According to r2SCAN+rVV10, a HfO2(011) (Pbca)/cubic Au(111) junction (remark: an idealized interface; this method failed its lab check) has a relaxed-ion inverse interface capacitance of 1.1 m²/F and a ΔEOT (relaxed ions) of 0.4 Å.
At the r2SCAN+rVV10 level, a HfO2(100) (Pca21)/cubic TaN(100) junction (remark: an idealized interface; this method failed its lab check) shows a relaxed-ion inverse interface capacitance of 0.4 m²/F and a ΔEOT (relaxed ions) of 0.1 Å.
At the r2SCAN+rVV10 level, an orthorhombic SrHfO3(010)/cubic Pd(100) junction (remark: an idealized interface; this method failed its lab check) shows a relaxed-ion inverse interface capacitance of -0.1 m²/F and a ΔEOT (relaxed ions) of 0.0 Å.
According to r2SCAN+rVV10, an orthorhombic LaLuO3(111)/hexagonal Ru(10-11) junction (remark: it rests on a soft mode; an idealized interface; this method failed its lab check) has a relaxed-ion inverse interface capacitance of 0.4 m²/F and a ΔEOT (relaxed ions) of 0.2 Å.
At the r2SCAN+rVV10 level, a cubic BaZrO3(100) (distorted by relaxation)/cubic Pd(100) junction (remark: it rests on a soft mode; an idealized interface; this method failed its lab check) shows a relaxed-ion inverse interface capacitance of 0.3 m²/F and a ΔEOT (relaxed ions) of 0.1 Å.
At the r2SCAN+rVV10 level, a SiO2(101) (P41212)/1L-WS2 junction (remark: an idealized interface; this method failed its lab check) shows a relaxed-ion inverse interface capacitance of 1.3 m²/F and a ΔEOT (relaxed ions) of 0.5 Å.
At the r2SCAN+rVV10 level, a tetragonal LaOCl(001)/hexagonal Ru(10-10) junction (remark: an idealized interface; this method failed its lab check) shows a relaxed-ion inverse interface capacitance of -0.6 m²/F and a ΔEOT (relaxed ions) of -0.2 Å.
According to r2SCAN+rVV10, a cubic ZrO2(110)/cubic Cu(110) junction (remark: it rests on a soft mode; an idealized interface; this method failed its lab check) has a relaxed-ion inverse interface capacitance of 1.3 m²/F and a ΔEOT (relaxed ions) of 0.4 Å.
According to r2SCAN+rVV10, P63/mmc BN(0001) on Fm-3m Ag(111) (remark: an idealized interface; this method failed its lab check) has a relaxed-ion inverse interface capacitance of 1.0 m²/F and a ΔEOT (relaxed ions) of 0.4 Å.
At the r2SCAN+rVV10 level, a tetragonal ZrO2(001) (distorted by relaxation)/cubic HfN(100) junction (remark: an idealized interface; this method failed its lab check) shows a relaxed-ion inverse interface capacitance of -0.4 m²/F and a ΔEOT (relaxed ions) of -0.1 Å.
At the r2SCAN+rVV10 level, a cubic HfO2(110) (distorted by relaxation)/cubic FeCo(110) junction (remark: an idealized interface; this method failed its lab check) shows a relaxed-ion inverse interface capacitance of 0.4 m²/F and a ΔEOT (relaxed ions) of 0.1 Å.
According to r2SCAN+rVV10, P4/nmm LaOF(001) on Fm-3m TiN(100) (remark: an idealized interface; this method failed its lab check) has a relaxed-ion inverse interface capacitance of -0.2 m²/F and a ΔEOT (relaxed ions) of -0.1 Å.